LaBiO2Se (space group Cmcm); HSE06+D3; calculated band gap: 2.85 eV
Li7Ag5S6 (space group P1); hybrid DFT (HSE06); calculated band gap: 2.70 eV
LaYO3 (space group P2_1/m); hybrid DFT (HSE06); calculated band gap: 5.44 eV
Ag2ZrF8 (space group I422); hybrid DFT (HSE06); calculated band gap: 3.17 eV
Sr2Cd3I10 (space group C2/m); HSE06+D3; calculated band gap: 2.34 eV
La2MnC6Sb (space group R3m); r2SCAN+rVV10; calculated band gap: 0.00 eV
CaU2TeO10 (space group P1); DFT (r2SCAN); calculated band gap: 1.93 eV
La4B3N6 (space group C2/m); r2SCANh; calculated band gap: 0.00 eV